First-principles data

Q: What does r2SCAN+U give for SrIn2NpF8 in Pmmm?
A: The Bader volume averaged over Sr sites is 16.9 Å3, the Bader volume averaged over In sites is 28.5 Å3, the Bader volume averaged over Np sites is 15.7 Å3 and the Bader volume averaged over F sites is 15.2 Å3.

Task: estimate the r2SCAN+rVV10 shifted to the HSE06 gap result for monoclinic CdZnCl4 in C2/m.
Answer: energy at which direct absorption first reaches 1 per micrometre 5.50 eV, theoretical absorption onset energy minus bandgap 0.25 eV, energy at which direct absorption first reaches 10 per micrometre 6.16 eV, direct absorption coefficient at 589 nm 0.00 per μm and maximum theoretical PV efficiency for a 0.5-micrometer-thick absorber (direct absorption only) 0.0 %

Task: estimate the r2SCAN+U result for RbNaNpBr6 in P-31c.
Answer: magnetic moment 0.3 μB/atom

Task: estimate the r2SCAN meta-GGA result for oP32-Ge.
Answer: formation energy 0.1 eV/atom

Q: What does r2SCAN meta-GGA give for monoclinic La2In3Al2 in C2/m?
A: The DOS(E_F) is 0.38 per eV per atom.

Q: What does r2SCAN+rVV10 give for rhombohedral La8AsP3Te4 in R-3m?
A: The bare intraband plasma frequency ħω_p is 3.34 eV, the lowest unscreened intraband plasma energy over electric-field directions is 2.67 eV, the ħω of the lowest plasmon is 1.43 eV, the width of the transparency window above the plasmon is 0.00 eV, the percentage of solar radiation absorbed by an opaque slab is 65 % and the visible transmittance T_vis at a film thickness of 10 nm is 63 %.

Q: What does r2SCAN meta-GGA give for orthorhombic Mg8In2Ga in Immm?
A: The shear modulus μ is 19.5 GPa, the Young's modulus of elasticity is 50.9 GPa, the lateral contraction ratio ν is 0.31, the volumetric mass density is 3.38 g cm⁻³, the bulk modulus −V(∂P/∂V) is 44.1 GPa and the Ranganathan–Ostoja-Starzewski anisotropy index is 0.95.

Q: What does r2SCAN meta-GGA give for tetragonal NbNiIrGa in I-4m2?
A: The Nb 4d partial density of states at the Fermi level per eV per Nb atom is 0.13, the Ni 3d partial density of states at the Fermi level per eV per Ni atom is 0.12, the Ir 5d partial density of states at the Fermi level per eV per Ir atom is 0.12, the Ga 4s partial density of states at the Fermi level per eV per Ga atom is 0.001 and the Ga 4p partial density of states at the Fermi level per eV per Ga atom is 0.089.